Calculated properties

DFT (PBEsol) gives a (0001)-oriented film of Ni2In3 (thickness of about 11 Å, with substitution of the outermost In by Si) a work function of 5.0 eV.

DFT (PBE) predicts that Ge5C(100) [Imm2] (5.7 Å slab) has a work function of 4.7 eV.

DFT (PBE) predicts that NiCuAl3(11-20) [P3m1] (4.1 Å slab) has a work function of 4.6 eV.

DFT-LDA gives Hf3CoPd2Ge3(010) [Amm2] (17.7 Å slab) a work function of 3.7 eV.

DFT (r2SCAN) predicts that LaNi2Ge2(100) [I4/mmm] (4.2 Å slab) has a work function of 3.9 eV.

DFT (r2SCAN) predicts that a (010)-oriented film of Fe3Co (slab thickness ca. 8 Å, Miller indices {110} in the underlying cubic lattice, Pd substitution at the outermost Co positions) has a work function of 4.9 eV.

DFT (PBE) predicts that ordered Zr0.5Ti0.5N(10-10) [R-3m] (3.6 Å slab) has a work function of 3.7 eV.

DFT (PBE) gives W2MoSi6(110) [Fmmm] (7.9 Å slab) a work function of 4.8 eV.

DFT (PBEsol) predicts that Ti2CN(110) [P4/mmm] (6.4 Å slab) has a work function of 3.6 eV.

DFT (r2SCAN) gives the (11-20) surface of CdGePAs [R3m] (6.1 Å film) a work function of 5.2 eV.

DFT-LDA gives the (100) surface of GaAl [C2/m] (4.7 Å film) a work function of 4.4 eV.

In experiments on HfN (Fm-3m), the work function is 3.7 eV. revPBE gives δ-hafnium(III) nitride(001) (9.1 Å slab) a work function of 1.6 eV.